Simulation summary

Antimony substituting for tellurium (Sb_Te) (next to 1 Cd and 3 Zn) in ordered Mg0.25Cd0.5Zn0.25Te (space group R3m) (1-in-16 replacement) was studied in r²SCAN, where its lattice constant a equals 4.520 Å, its lattice constant c equals 44.90 Å, its mean distance from the doped site to its 4 nearest neighbours equals 2.683 Å and its change in volume per atom equals -0.223 %.